Calculations on trigonal chromium aluminum silicide (CrAlSi) (#153) (non-spin-polarized) with DFT-r2SCAN yield a V/N of 12.6 Å^3/atom. With DFT-PBE, we obtain for cubic Laves phase LaOs₂ a formation energy from the elements of -0.01 eV per atom. With r²SCAN+rVV10, we obtain for orthorhombic rubidium gold chloride (Rb₃Au₂Cl) (#63) a net magnetization of 0.00 μB/atom. With DFT-PBE, we obtain for rhombohedral lithium lanthanum iron oxide (LiLa₂FeO₆) (#148) a net magnetization of 0.00 μB/atom. With DFT-HSE06, we obtain for trigonal strontium magnesium nitride (SrMg₂N₂) (#164) a net magnetization of 0.00 μB/atom. With r²SCAN+rVV10, we obtain for orthorhombic rubidium platinum telluride (Rb₂Pt₃Te₄) (#69) a calculated density of 7.55 g/cm3, a signed distance to the hull of all other phases (positive above) of 32 meV/atom and an energy of cohesion of 4.00 eV per atom. Calculations on triclinic Na₂Mn(SO₄)F₂ (#2) with DFT-r2SCAN yield a formation energy from the elements of -2.24 eV per atom. With DFT-r2SCAN, we obtain for tetragonal Sc₄ZrTl₃ intermetallic (#140) a V/N of 23.3 Å^3/atom.